DFT results

rMS-RPBEl gives a neutral Hf-on-Co antisite in HfRh2Co [P4/mmm] (32-atom cell, from the pure elements) (remark: doubtful: it includes the strain energy of another functional's geometry) an energy of formation of -0.91 eV.
OFR2 predicts that neutral antisite Mo on the Nb sublattice (site 1 of 2) in VMoNb2S8 [Pmm2, orthorhombic] (relative to the pure elements, supercell of 24 atoms) (remark: doubtful: it includes the strain energy of another functional's geometry) has an energy of formation of 0.56 eV.
r²SCAN+D3(BJ)-ATM predicts that a neutral O vacancy in BaLaNO [Pmc21] (32-atom cell, from the pure elements) (remark: doubtful: it relaxed to a cell whose proportions differ from the given one's by over 8%) has an energy of formation of 6.20 eV.
AM05 predicts that neutral antisite In on the P sublattice (site 1 of 7) in Ga5In3P7As [Pmm2, orthorhombic] (relative to the pure elements, supercell of 32 atoms) (remark: doubtful: it includes the strain energy of another functional's geometry) has an energy of formation of 2.67 eV.
SevenNet-0 (machine-learned potential) gives a neutral Cd-on-Zn antisite (site 2 of 2) in CdHgZn2S4 [Pm] (32-atom cell, from the pure elements) an energy of formation of 0.25 eV.
r²SCAN+D3(BJ) predicts that a neutral S vacancy (site 1 of 4) in VW3S4Se4 [P3m1, trigonal] (relative to the pure elements, supercell of 36 atoms) has an energy of formation of 3.74 eV.
PET-MAD-S 1.6 (machine-learned potential) predicts that neutral interstitial Al in AlY4Cl5 [P-1, triclinic] (relative to the pure elements, supercell of 30 atoms) has an energy of formation of 2.31 eV.
PET-OMat-S (machine-learned potential) gives a neutral Te vacancy (site 3 of 6) in TiMo3Se2Te6 [P3m1] (36-atom cell, from the pure elements) (remark: doubtful: it includes the strain energy of another functional's geometry) an energy of formation of 2.72 eV.
HSE06 gives a neutral Ni vacancy (13-fold site) in Ni6In2C [P4/mmm] (36-atom cell, from the pure elements) (remark: doubtful: it includes the strain energy of another functional's geometry) an energy of formation of 1.10 eV.
MS1 predicts that a neutral La vacancy in PdFeLa2O6 [R-3, rhombohedral] (relative to the pure elements, supercell of 30 atoms) (remark: not the ground state; doubtful: it includes the strain energy of another functional's geometry) has an energy of formation of 7.37 eV.
r2SCAN gives a neutral N vacancy (site 4 of 5) in V2NbTa2N5 [P3m1, trigonal] (relative to the pure elements, supercell of 40 atoms) (remark: doubtful) an energy of formation of 4.51 eV.
MS0 predicts that neutral antisite Al on the Mg sublattice (next to 12 Mg) in AlCuMg14 [P-6m2, hexagonal] (relative to the pure elements, supercell of 48 atoms) (remark: doubtful: it includes the strain energy of another functional's geometry) has an energy of formation of -0.05 eV.
r2SCAN gives a neutral In vacancy (8-fold site) in In4Y3 [R-3, rhombohedral] (Y-rich limit, 28-atom supercell) an energy of formation of 0.29 eV.
LDA gives a neutral Cu interstitial in Mn2GeI6 [P-31m, trigonal] (relative to the pure elements, supercell of 27 atoms) (remark: not the ground state; doubtful: it includes the strain energy of another functional's geometry) an energy of formation of 1.53 eV.
r²SCAN+D3(BJ) predicts that neutral antisite Ti on the Ga sublattice in AlGaTi [I41/amd, tetragonal] (relative to the pure elements, supercell of 24 atoms) has an energy of formation of 0.46 eV.
PET-OMat-S (machine-learned potential) gives a neutral Ti vacancy in Nb6Ta2Ti [C2/m, monoclinic] (relative to the pure elements, supercell of 36 atoms) an energy of formation of 2.66 eV.
PET-OMat-S (machine-learned potential) predicts that neutral interstitial Ba in SnBa5S6 [C2/m, monoclinic] (relative to the pure elements, supercell of 36 atoms) has an energy of formation of 0.06 eV.
PBEsol gives a neutral Sr vacancy in NiRh4Sr2Sb3 [P-4m2, tetragonal] (relative to the pure elements, supercell of 30 atoms) an energy of formation of 3.46 eV.
r²SCAN+SOC predicts that a neutral Pt vacancy in Ga6PtHf [R-3m, rhombohedral] (relative to the pure elements, supercell of 32 atoms) (remark: doubtful: it includes the strain energy of another functional's geometry) has an energy of formation of 2.18 eV.
SevenNet-0 (machine-learned potential) gives a neutral Ga vacancy (6-fold site) in Pt6Ga8Si [R-3] (30-atom cell, from the pure elements) (remark: doubtful: it relaxed to a cell whose proportions differ from the given one's by over 8%) an energy of formation of 1.19 eV.
rev-vdW-DF2 predicts that neutral interstitial La in Zn4Pt4La3 [C2/m, monoclinic] (relative to the pure elements, supercell of 33 atoms) (remark: doubtful: it includes the strain energy of another functional's geometry) has an energy of formation of 2.13 eV.
HSE06 gives a neutral Pt vacancy in PtCo4Nb [F-43m, cubic] (relative to the pure elements, supercell of 24 atoms) (remark: doubtful: it includes the strain energy of another functional's geometry) an energy of formation of 3.00 eV.
PBEsol predicts that neutral antisite Si on the Al sublattice in AlLiSi [F-43m, cubic] (relative to the pure elements, supercell of 48 atoms) has an energy of formation of 0.95 eV.
LDA gives a neutral Si vacancy (site 1 of 7) in Ge5Si7C4 [P1, triclinic] (relative to the pure elements, supercell of 32 atoms) (remark: doubtful: it includes the strain energy of another functional's geometry) an energy of formation of 0.86 eV.
PBEsol predicts that a neutral Ir vacancy (next to 3 Co, 8 Ir and 1 Ni) in NiCoIr6 [C2/m, monoclinic] (relative to the pure elements, supercell of 32 atoms) has an energy of formation of 1.91 eV.
HSE06 predicts that a neutral F interstitial in Pb6SSe2Te3 [P1, triclinic] (relative to the pure elements, supercell of 24 atoms) (remark: doubtful: it includes the strain energy of another functional's geometry) has an energy of formation of -1.73 eV.
PBEsol gives a neutral N vacancy (site 5 of 7) in Ga7InN7As [Pm, monoclinic] (relative to the pure elements, supercell of 32 atoms) an energy of formation of 3.04 eV.
LDA gives a neutral Co vacancy (6-fold site) in Co7Zr4Ge6 [Im-3m, cubic] (relative to the pure elements, supercell of 34 atoms) an energy of formation of 2.15 eV.
HSE06 gives a neutral N vacancy (next to 2 Hf and 4 Sc) in HfSc6MgN8 [C2/m, monoclinic] (relative to the pure elements, supercell of 48 atoms) (remark: doubtful: it includes the strain energy of another functional's geometry) an energy of formation of 3.93 eV.
HSE06 predicts that neutral antisite Ni on the Sn sublattice (site 2 of 3) in SnInNi2 [Pmm2, orthorhombic] (relative to the pure elements, supercell of 24 atoms) (remark: doubtful: it includes the strain energy of another functional's geometry) has an energy of formation of 1.13 eV.
r2SCAN predicts that neutral antisite Ni on the Ge sublattice in NiInGe [F-43m, cubic] (relative to the pure elements, supercell of 24 atoms) (remark: doubtful) has an energy of formation of 0.92 eV.
r2SCAN predicts that a neutral Ge vacancy in Ga3PtSr3Ge2 [P31m, trigonal] (relative to the pure elements, supercell of 27 atoms) has an energy of formation of 0.43 eV.